Calculated properties

bond scission of adsorbed CH2 that gives CH* and H* on molybdenum (321) by RPBE//rev-vdW-DF2 (remark: not checked against measurements) => reaction energy with each species adsorbed separately -0.59 eV
bond scission of adsorbed CH3CH(CH3)CH(CH3)CH3 that gives CH3CH(CH3)C(CH3)CH3* and H* on ruthenium (10-15) by rev-vdW-DF2 (remark: not checked against measurements) => reaction energy with each species adsorbed separately -0.29 eV